We ran PET-MAD-S 1.6 (machine-learned potential) on Hf4ZrC5 in Immm and found that its bulk elastic modulus is 215 GPa.

When the B2 CoTi(110) surface (8.4 Å thin film) is calculated with EAM (force field), the specific surface energy is 1.70 J m-2.

We ran DFT (PBEsol) on the neutral point defect As(In) (next to 2 As and 2 Sb) in ordered In0.5Al0.25Ga0.25As0.75Sb0.25 in Pm, #6 (pure-element reservoirs, 32-atom supercell) and found that its defect formation energy is 1.12 eV.

We ran HSE06@PBE on the (10-10) surface of HgCdS2 in P63mc (7.2 Å film) and found that its calculated lowest direct bandgap is 1.682 eV.

When the ordered Sr0.5Ca0.5F2(11-20) surface in R-3m, #166 (7.9 Å thin film) is calculated with PW91 (remark: doubtful: it includes the strain energy of another functional's geometry), the specific surface energy is 0.59 J m-2.

When the (001) surface of B20 RhGe in P213 (7.3 Å film) is calculated with PET-OMat-S (machine-learned potential), the specific surface energy is 1.10 J m-2.

We ran DFT (PBEsol) on the CuPt-ordered Ga0.5Al0.5As(11-20) surface (16.0 Å thin film) and found that its ionization potential is 5.14 eV.

When the ordered Ga0.6Al0.4As0.8Sb0.2(11-20) surface in R3m, #160 (8.2 Å thin film) is calculated with DFT (PBEsol), the mean nearest-neighbour (NN) spacing is 2.465 Å, the geometric slab thickness excluding atomic radii is 7.365 Å and the minimum atomic pair distance r_min is 2.427 Å.